DFT results

* monolayer phosphorene (free-standing) containing Br_P: hybrid DFT (HSE06) (remark: not checked against measurements) formation energy when neutral (from solid Br and black P) 0.93 eV, formation energy when neutral (with P from the monolayer itself and the rest from the elements) 0.94 eV
* freestanding 2H-MoS2 (monolayer, 4% biaxial tensile strain) with one Mo interstitial inside the sheet: r2SCAN+rVV10 (remark: not checked against measurements) E_f(q = 0), μ_Mo = μ(bcc Mo) 2.72 eV, neutral defect formation energy (Mo-rich) 2.72 eV, neutral defect formation energy (S-rich) 5.35 eV
* adatom of H on the Se face on free-standing monolayer MoSSe (Janus 2H): hybrid DFT (HSE06) (remark: the same atoms are lower as another defect; not checked against measurements) neutral defect formation energy referenced to H2 gas 1.80 eV
* Zn on Mo's site in free-standing monolayer 2H-MoTe2: rev-vdW-DF2 (remark: not checked against measurements) ΔHf(q = 0) vs hcp Zn and bcc Mo 3.28 eV
* V_Te + V_Te (adjacent, same plane) in freestanding 1L GaTe: r2SCAN+rVV10 (remark: depends on the cell's size; not checked against measurements) energy of formation when neutral, from solid tellurium 4.70 eV, neutral defect formation energy (Ga-rich) 3.26 eV, neutral defect formation energy (Te-rich) 4.70 eV
* Ti on W's site beside an adatom of H in free-standing monolayer 2H-WSe2: hybrid DFT (HSE06) (remark: the same atoms are lower as another defect; a lower bound, as the guest's own compounds aren't counted; not checked against measurements) formation energy in the neutral charge state (W-rich limit, μ_Ti from hcp Ti, μ_H from H2 gas) -0.15 eV, formation energy in the neutral charge state (Se-rich limit, μ_Ti from hcp Ti, μ_H from H2 gas) -2.10 eV
* In-for-S substitution in a freestanding 2H-phase WS2 monolayer: rev-vdW-DF2 (remark: not checked against measurements) formation energy of the neutral defect relative to solid In and α-S 3.19 eV
* Ga-for-Sn substitution in a freestanding 1T-phase SnSe2 monolayer: hybrid DFT (HSE06) (remark: a lower bound, as the guest's own compounds aren't counted; not checked against measurements) Sn-rich formation energy for charge state q = 0, with gallium supplied from solid Ga 0.85 eV, Se-rich formation energy for charge state q = 0, with gallium supplied from solid Ga -0.37 eV
* Cd-for-Sn substitution in a freestanding 1T-phase SnS2 monolayer: rev-vdW-DF2 (remark: a lower bound, as the guest's own compounds aren't counted; not checked against measurements) E^f[D^0] at the Sn-rich limit, with hcp Cd as the Cd reservoir 1.77 eV, E^f[D^0] at the S-rich limit, with hcp Cd as the Cd reservoir 0.66 eV
* O_S substitutional impurity in unsupported 2D penta-PdS2: rev-vdW-DF2 (remark: not checked against measurements) charge-neutral formation energy with respect to O2 gas and α-sulfur -0.30 eV
* N-for-S substitution in a freestanding 1T-phase PtS2 monolayer: rev-vdW-DF2 (remark: not checked against measurements) charge-neutral formation energy with respect to N2 gas and α-sulfur 2.98 eV
* P-for-S substitution in a freestanding 1T-phase ZrS2 monolayer: hybrid DFT (HSE06) (remark: not checked against measurements) formation energy when neutral (from black P and α-S) 3.05 eV
* Cl-for-Se substitution in a freestanding 1T-phase ZrSe2 monolayer: r2SCAN+rVV10 (remark: depends on the cell's size; not checked against measurements) formation energy for charge state q = 0, with μ_Se from solid Se and the other species referenced to Cl2 gas -0.85 eV
* Be-for-B substitution in a suspended h-BN monolayer: rev-vdW-DF2 (remark: depends on the cell's size; not checked against measurements) formation energy when neutral (from hcp Be and α-B) 3.23 eV
* vanadium on Mo's site beside a vacancy of Se in free-standing monolayer 2H-MoSe2: hybrid DFT (HSE06) (remark: a hybrid suits the metal reservoir poorly; not checked against measurements) formation energy when neutral (from bcc V, bcc Mo and solid Se) 2.70 eV
* Cl_S in free-standing puckered monolayer SnS: r2SCAN+rVV10 (remark: depends on the cell's size; a carrier spreads over the cell; a lower bound, as the guest's own compounds aren't counted; not checked against measurements) defect formation energy in the neutral charge state, Sn-rich limit, Cl2 gas as the Cl reservoir -0.36 eV, defect formation energy in the neutral charge state, S-rich limit, Cl2 gas as the Cl reservoir 0.41 eV
* Se on Pt's site in free-standing monolayer 1T-PtSe2: r2SCAN+rVV10 (remark: depends on the cell's size; not checked against measurements) formation energy when neutral (from solid Se and fcc Pt) 1.78 eV, neutral defect formation energy (Pt-rich) 2.31 eV, neutral defect formation energy (Se-rich) 0.71 eV
* S_Se in free-standing puckered monolayer SnSe: r2SCAN+rVV10 (remark: not checked against measurements) formation energy when neutral (from α-S and solid Se) -0.09 eV
* substitutional As on the Se site in freestanding InSe monolayer: rev-vdW-DF2 (remark: a lower bound, as the guest's own compounds aren't counted; not checked against measurements) In-rich formation energy for charge state q = 0, with arsenic supplied from solid As 0.87 eV, Se-rich formation energy for charge state q = 0, with arsenic supplied from solid As 1.75 eV
* Ge-for-S substitution in a freestanding 1T-phase HfS2 monolayer: rev-vdW-DF2 (remark: not checked against measurements) formation energy when neutral (from diamond-structure Ge and α-S) 4.36 eV
* substitutional P on the S site in freestanding GaS monolayer: hybrid DFT (HSE06) (remark: a lower bound, as the guest's own compounds aren't counted; not checked against measurements) ΔHf of the neutral defect, Ga-rich, P referenced to black P 0.56 eV, ΔHf of the neutral defect, S-rich, P referenced to black P 2.11 eV